Simulation summary

ε-SnAg₃, (100) biaxial strain, ε = +1%
functional: r²SCAN
DOS near E_F (about ±0.2 eV): 0.276 states/eV per atom
E(ε) − E(0): 1.412 meV/atom
mean in-plane stress (negative in compression): 1.100 GPa

ZnPb₂O₂Cl₂ in C2/m
functional: LDA
computed band gap: 2.3 eV

AuNiZr₂ in Pmc2₁
functional: MACE-MPA-0 (machine-learned potential)
remark: without LO-TO splitting
top zone-centre optical mode: 166 cm-1

nickel orthogermanate in Fd3̄m, -1.5% [110] uniaxial strain
functional: PBEsol+DMFT
largest long-lived d-shell local moment in the paramagnetic state: 1.873 μ_B
largest instantaneous d-electron local moment: 1.907 μ_B

PtNa₂O₃ in C2/m
functional: PBEsol
θ_D^el: 412.4 K

Ag₂CaGe₂ in I4/mmm, (001) biaxial strain, ε = +4.5%
functional: HSE03
computed band gap: 0.0 eV

In₈W in I4/mmm
functional: r2SCAN+SOC
remark: doubtful: it includes the strain energy of another functional's geometry
ΔH_f: 0.3 eV atom⁻¹

SrIr2P2 in I4/mmm, +1.5% uniaxial strain along [110]
functional: SG4
DOS near E_F (about ±0.2 eV): 0.380 states/eV per atom
E(ε) − E(0): 3.563 meV/atom
applied uniaxial stress (σ > 0 for tension): 4.099 GPa

BiInTe3 in R3m, on the lattice of BiAsTe3
functional: TASK
computed lowest direct bandgap: 1.464 eV

Bi₂PbBa in Cmcm
functional: HSE06
remark: doubtful: it includes the strain energy of another functional's geometry
ΔH_f: -0.5 eV atom⁻¹

niobium(II) sulfide in P6̄m2
functional: LDA
DOS near E_F (about ±0.2 eV): 0.577 states/eV per atom
mean Fermi velocity ⟨v_F⟩: 5.963 10⁵ m/s

Al₄CuCoTi₂ in R3̄m
functional: OFR2
DOS near E_F (about ±0.2 eV): 0.799 states/eV per atom

Sc5PdSn4 in P4/mmm
functional: PET-OMAD-S (machine-learned potential)
B_0: 75 GPa

In₆YLu in P4/mmm
functional: r²SCAN
atomic volume: 24 Å3/atom

Cu₄Rh₅ in I4/mmm
functional: MACE-MPA-0 (machine-learned potential)
ΔH_f: 0.1 eV atom⁻¹

double perovskite barium zinc tungstate
functional: HSE06@PBE
computed band gap: 4.9 eV